Calculated properties

formula & space group & case & functional & remark & result \\
\hline
CaVB$_{4}$ & No. 191 & (11$\bar{2}$0) face, 4.5 Å thick film & DFT (r2SCAN) & - & calculated VBM–CBM gap 0.0 eV \\
TiTa$_{2}$ & No. 139 & (110) face, 7.0 Å thick film & DFT (r2SCAN) & - & average nearest-neighbor distance ⟨d$_{NN}$⟩ 2.738 angstrom; distance between the top and bottom atomic planes of the slab 4.508 angstrom; shortest interatomic distance 2.719 angstrom \\
LaSnO & No. 129 & - & DFT (LDA) & - & calculated VBM–CBM gap 0.0 eV \\
Zr$_{2}$RuGe$_{2}$ & No. 127 & (100) face, 16.1 Å thick film & r2SCAN+D3(BJ) & - & work function Φ 4.0 eV \\
K$_{3}$DyV$_{2}$O$_{8}$ & No. 164 & - & hybrid DFT (HSE06) & not the ground state & calculated highest occupied to lowest unoccupied eigenvalue gap 4.552 eV; largest local magnetic moment (spin contribution) 4.910 μ_B \\
La$_{3}$Rh$_{9}$P$_{2}$ & No. 164 & neutral phosphorus vacancy defect (Vac$_{\mathrm{P}}$), 28-site supercell, all Δμ = 0 relative to the elemental phases & DFT-PBEsol & - & ΔE$_{f}$ 3.8 eV \\
Nb$_{4}$ZnAlC$_{2}$ & No. 187 & oxygen at the carbon position (O$_{\mathrm{C}}$), 1/8 substitution & SevenNet-0 (machine-learned potential) & - & ΔE$_{sub}$ -1.3 eV \\
Rh$_{3}$Pd & No. 123 & (110) face, 7.6 Å thick film & r2SCAN+SOC & - & work function Φ 5.1 eV \\
Rb$_{2}$ZnPo$_{2}$ & No. 72 & neutral polonium vacancy defect (Vac$_{\mathrm{Po}}$), simulation box of 30 atoms & DSH & - & calculated largest gap near E$_{F}$ 1.968 eV; calculated highest occupied to lowest unoccupied eigenvalue gap 1.968 eV \\
ScGa2AlN4 & Cmmm & Ti substituting for Ga, 1 in 8 & AM05 & doubtful: the moment doesn't fit the electron count, so bands are partly filled on this k-mesh & calculated largest gap near E$_{F}$ 1.080 eV; calculated highest occupied to lowest unoccupied eigenvalue gap 0.000 eV \\
GeSi5C6 & Cm & Al substituting for Si (site 4 of 5), 4% Al & HSE06+D3(BJ) & - & density of states N(E) averaged over approximately E$_{F}$ ± 0.4 eV 0.054 states/eV per atom \\
PtAuAg$_{2}$ & No. 25 & (110) face, 6.9 Å thick film & hybrid DFT (HSE06) & doubtful: the k-mesh, or the interpolation on it, may be too coarse & work function Φ 4.8 eV \\
InAl$_{3}$N$_{3}$P & No. 6 & neutral phosphorus antisite on the nitrogen site (P$_{\mathrm{N}}$) (site 3 of 3), 32-site supercell, all Δμ = 0 relative to the elemental phases & hybrid DFT (HSE06) & doubtful: it includes the strain energy of another functional's geometry & ΔE$_{f}$ 1.6 eV \\
LiNi$_{2}$Si & - & (110)-oriented film, thickness t ≈ 10 Å & DFT (r2SCAN) & - & work function Φ 4.0 eV \\
GeGaSbSe & No. 156 & two-dimensional structure, 2-layer & rVV10 & doubtful: the gap is so narrow that the bands may be inverted & electron effective mass m* 0.11 m0 \\
ordered Mg$_{0.25}$Zn$_{0.75}$O & No. 65 & neutral zinc antisite on the magnesium site (Zn$_{\mathrm{Mg}}$), 32-site supercell, all Δμ = 0 relative to the elemental phases & DFT-PBEsol & - & ΔE$_{f}$ 2.9 eV \\